titanium vanadium oxide TiVO4 in P2_1 | r2SCAN+U | formation energy from the elements -2.8 eV/atom
vanadium technetium iodide VTcI6 in P2_1/m | a test of r2SCAN+rVV10's magnetic order (no splitting calculated) | HSE06 mean altermagnetic band splitting 0.000 eV
thallium vanadium molybdenum chloride TlVMoCl6 in P3m1 | r2SCAN+U | formation energy from the elements -1.3 eV/atom
cobalt orthoborate in C2 | r2SCAN+U | calculated E_gap 3.4 eV
Nb3Co2Ni4Ga3 intermetallic in P-3m1 | PBE | formation energy from the elements -0.3 eV/atom
Cs2MnPdCl6 in P4/mmm | r2SCAN+U+rVV10 | largest site-resolved magnetic moment 4.38 μB | μ_0M 0.00 T | energy advantage of parallel spin alignment over the best alternative arrangement -63 meV per magnetic atom
NaNO3 in Cc | r2SCAN | crystal density 2.33 g/cm³ | cohesive energy 3.85 eV/atom; vs experimental value: NaNO3 (R-3c): cohesive energy 1795.4 kJ/mol (298 K); NaNO3 (soda niter, R-3c): density 2.29 g/cm³ (from specific gravity)
lithium manganese chloride LiMnCl3 in R3c | r2SCAN+U | energy gain of the most stable altermagnetic configuration over the lowest non-altermagnetic one 8.1 meV per magnetic atom